First-principles data

We ran r2SCAN with semicore states on an O atom (bonded to 3 Ga at 1.87 to 1.88 Å) in amorphous indium gallium oxide with an atomic In:Ga ratio of 1:5 (quenched, defect-free, sample ID 4) (remark: such values missed their lab check; a learned potential made the glass) and found that its NQCC C_Q for ¹⁷O is 6.57 MHz.
We ran LAK on r2SCAN geometries on an O atom (bonded to 3 In; 3.15 Å from the defect) at an O vacancy (charge +2; the missing O was bonded to 4 In; nearest metals In at 2.0 Å, In at 2.6 Å, In at 2.6 Å, In at 2.7 Å and In at 3.6 Å) in a-InGaZnO (In:Ga:Zn = 4:1:1) (remark: such values missed their lab check; a learned potential made the glass; includes a lasting rearrangement of the glass) and found that its NQCC C_Q for ¹⁷O is 4.76 MHz.
When an O atom (bonded to 2 Ga and 1 Zn; 3.75 Å from the defect) at interstitial H (charge -1; as a hydroxyl; nearest metals Zn at 2.4 Å, Zn at 2.4 Å, Ga at 2.6 Å, In at 2.7 Å and Ga at 3.0 Å) in a-InGaZnO (In:Ga:Zn = 1:3:6) is calculated with LAK on r2SCAN geometries (remark: such values missed their lab check; a learned potential made the glass; metals trap two of the electrons, and in HSE06 such forms are almost never as stable as charge +1; includes a lasting rearrangement of the glass), the NQCC C_Q for ¹⁷O is 4.95 MHz.
When an O atom (of a hydroxyl; neighbours In at 2.20 Å (which has 5 O), In at 2.20 Å (6 O), Ga at 2.29 Å (5 O); H at 0.994 Å; 0.99 Å from the defect) at interstitial H (charge -1; as a hydroxyl; nearest metals In at 2.6 Å, In at 2.6 Å, Ga at 2.7 Å, Ga at 2.8 Å and Ga at 3.0 Å) in a-InGaZnO (In:Ga:Zn = 1:2:1) is calculated with r2SCAN meta-GGA (remark: such values missed their lab check; a learned potential made the glass; metals trap two of the electrons, and in HSE06 such forms are almost never as stable as charge +1; includes a lasting rearrangement of the glass; the sign means little, as η is near 1), the NQCC C_Q for ¹⁷O is -4.34 MHz and the electric field gradient asymmetry parameter is 0.88.
We ran LAK on r2SCAN geometries on an O atom (bonded to 2 Ga and 1 Zn; 3.83 Å from the defect) at an O vacancy (charge 0; the missing O was bonded to 2 Ga and 2 Zn; nearest metals Ga at 1.2 Å, Ga at 1.6 Å, Zn at 2.4 Å, Zn at 2.4 Å and Zn at 3.4 Å) in amorphous gallium zinc oxide with an atomic Ga:Zn ratio of 1:1 (remark: such values missed their lab check; a learned potential made the glass) and found that its NQCC C_Q for ¹⁷O is 4.88 MHz.
We ran r2SCAN meta-GGA on an O atom (bonded to 3 In; 3.27 Å from the defect) at an O vacancy (charge +2; the missing O was bonded to 2 In and 2 Zn; nearest metals Zn at 2.2 Å, In at 2.3 Å, In at 2.5 Å, Zn at 2.5 Å and In at 3.4 Å) in a-InGaZnO (In:Ga:Zn = 10:1:1) (remark: such values missed their lab check; a learned potential made the glass) and found that its NQCC C_Q for ¹⁷O is 4.73 MHz and its electric field gradient asymmetry parameter is 0.39.
When an O atom (bonded to 4 Zn; 3.16 Å from the defect) at interstitial H (charge -1; as H on metal; nearest metals In at 1.8 Å, In at 2.7 Å, Zn at 2.9 Å, In at 2.9 Å and Zn at 3.5 Å) in amorphous In-Zn oxide (In:Zn = 1:1) is calculated with HSE06 on r2SCAN geometries (remark: such values missed their lab check; a learned potential made the glass; the structure isn't a minimum in HSE06; usually not the lowest form at this charge; the sign means little, as η is near 1), the NQCC C_Q for ¹⁷O is 2.32 MHz.
We ran r2SCAN with semicore states on an O atom (bonded to 2 In and 1 Ga at 1.86 to 2.19 Å) in a-InGaZnO (In:Ga:Zn = 3:1:1) (quenched, defect-free, sample ID 8) (remark: such values missed their lab check; a learned potential made the glass) and found that its NQCC C_Q for ¹⁷O is 5.30 MHz.
We ran LAK on r2SCAN geometries on an O atom (bonded to 3 In; 3.74 Å from the defect) at interstitial H (charge -1; as H on metal; nearest metals Zn at 1.9 Å, In at 1.9 Å, Zn at 1.9 Å, Zn at 3.2 Å and Zn at 3.2 Å) in amorphous indium zinc oxide with an atomic In:Zn ratio of 1:2 (remark: such values missed their lab check; a learned potential made the glass; usually not the lowest form at this charge; includes a lasting rearrangement of the glass) and found that its NQCC C_Q for ¹⁷O is 3.90 MHz.
When an O atom (bonded to 2 In and 1 Ga; 2.75 Å from the defect) at an O vacancy holding one H (charge +1; as H on metal; the missing O was bonded to 2 In and 1 Ga; nearest metals Ga at 1.7 Å, In at 2.1 Å, In at 2.3 Å, Ga at 3.4 Å and Ga at 3.5 Å) in amorphous In-Ga oxide (In:Ga = 1:2) is calculated with LAK on r2SCAN geometries (remark: such values missed their lab check; a learned potential made the glass), the NQCC C_Q for ¹⁷O is 5.57 MHz.
When an O atom (bonded to 3 In and 1 Zn; 3.75 Å from the defect) at an O vacancy with one H 2.8 Å away (charge -1; as H on metal; the missing O was bonded to 3 In; the metals nearest to the vacant site are In at 1.4 Å, Zn at 2.0 Å, Zn at 2.4 Å, In at 2.5 Å and Zn at 3.2 Å) in amorphous In-Zn oxide (In:Zn = 2:1) is calculated with HSE06 on r2SCAN geometries (remark: such values missed their lab check; a learned potential made the glass; the structure isn't a minimum in HSE06; it may ionize in a larger cell; metals trap two of the electrons, and in HSE06 such forms are almost never as stable as charge +1), the NQCC C_Q for ¹⁷O is -2.91 MHz.
We ran LAK on r2SCAN geometries on an O atom (neighbours Ga at 2.00 Å (which has 5 O), In at 2.03 Å (5 O), In at 2.22 Å (6 O); 2.71 Å from the defect) at an O vacancy (charge 0; the missing O was bonded to 2 In and 1 Ga; nearest metals In at 1.7 Å, Ga at 1.9 Å, In at 2.4 Å, In at 3.4 Å and In at 3.4 Å) in amorphous In-Ga oxide (In:Ga = 2:1) (remark: such values missed their lab check; a learned potential made the glass; it may ionize in a larger cell) and found that its NQCC C_Q for ¹⁷O is 4.89 MHz and its electric field gradient asymmetry parameter is 0.18.